Simulation summary

r²SCAN predicts that monoclinic Hf$_4$Cu$_2$AsP (space group Pm) has a K$_0$ of 160 GPa.
r²SCAN gives Rh5SnB2 (space group Immm) a real permittivity ε′ at 633 nm of -2.6 and a dielectric loss factor ε″ at 633 nm wavelength of 21.
r²SCAN gives tetragonal ErPS$_4$ (space group I4$_1$/acd) a shear modulus of elasticity of 26.3 GPa, a tensile modulus of 66.5 GPa, a Poisson ratio of 0.26, a crystal density of 4.02 g/cm^3, a K of 46.4 GPa and a Ranganathan–Ostoja-Starzewski anisotropy index of 0.32.
r2SCAN shifted to the HSE06 gap predicts that monoclinic Ba$_6$ZnRu$_2$O$_{12}$ (space group C2/m) has a refractive index extrapolated to infinite wavelength of 2.26, an electronic part of the relative permittivity (ε$_{el}$) of 5.11, a refractive index at 589 nm of 2.42, a long-wavelength refractive-index anisotropy of 0.068, a Δn(589 nm) of 0.142 and an Abbe's number of 7.3.
r²SCAN predicts that tetragonal La$_2$Au$_3$GaAl$_4$ (space group P$\bar{4}$m2) has a La 5d PDOS per atom integrated over occupied states of 2.2, a centroid of the occupied La 5d PDOS (E$_F$ = 0) of -2.23 eV, a La 4f PDOS per atom integrated over occupied states of 0.1, a centroid of the occupied La 4f PDOS (E$_F$ = 0) of -1.85 eV, an Au 5d PDOS per atom integrated over occupied states of 9.5 and a centroid of the occupied Au 5d PDOS (E$_F$ = 0) of -5.47 eV.
r2SCAN+U predicts that Sr2CoMoO6 (space group Fm-3m) has a main component V$_{zz}$ of the EFG tensor at O of 2.02 ×10²¹ V/m², an oxygen electric field gradient (EFG) asymmetry parameter of 0.13, a magnitude of e²qQ/h at the O site of 1.25 MHz and a highest O NQR frequency of 0.373 MHz.
r2SCAN+rVV10 predicts that C7H8O3S (space group P212121) has a first-neighbor distance r(H–O) of 0.98 angstrom, a first-neighbor distance r(C–H) of 1.08 angstrom, a first-neighbor distance r(C–O) of 1.36 angstrom, a d$_{NN}$(C–C) of 1.37 angstrom and a first-neighbor distance r(C–S) of 1.71 angstrom.
r2SCAN+rVV10 shifted to the HSE06 gap predicts that monoclinic XeF$_4$ (space group P2$_1$/c) has a b-axis refractive index at 589 nm of 1.56, a refractive index n at 16° from [100] (λ = 589 nm) of 1.85 and an index of refraction at 589 nm for light polarized 15° from the c-axis of 1.96.